DFT results

Compound; Space group; Theory; Real part ε1 of the complex permittivity for 633 nm light; ε″(633 nm)
monoclinic AsLa6S2Se3; No. 12; r2SCAN+rVV10; 0.09; 1.9
tetragonal CuRu4Ti5; No. 123; DFT (r2SCAN); 18; 32
EuRu2GeAs; I4mm; DFT (r2SCAN); 6.1; 15
tetragonal As3La2Rh4Sc; No. 115; DFT (r2SCAN); 7.4; 16
Ba4SrSb3O12; Im-3m; DFT (r2SCAN); 3.4; 0.15
tetragonal AsLaPdRhSn; No. 129; DFT (r2SCAN); -2.2; 12
Hf2ZrAu6; C2/m; DFT (r2SCAN); 5.7; 18
tetragonal RhSn8Sr2; No. 123; DFT (r2SCAN); -19; 26
Heusler Ru2TaGa; Fm-3m; DFT (r2SCAN); 27; 19
rhombohedral Ca2GePt3; No. 166; DFT (r2SCAN); -7.8; 16
orthorhombic B6NbTa2Ti2; No. 65; DFT (r2SCAN); 1.7; 20
hexagonal Pd3Sn2Sr; No. 191; DFT (r2SCAN); -4.8; 13
monoclinic PSc4SiTe2; No. 10; DFT (r2SCAN); 5.2; 13
rhombohedral Pt7Sn2Sr3; No. 166; DFT (r2SCAN); -7.3; 16
hexagonal Au3Cu2Sr; No. 191; DFT (r2SCAN); -9.1; 7.6
tetragonal InIr5Ti4; No. 123; DFT (r2SCAN); 13; 18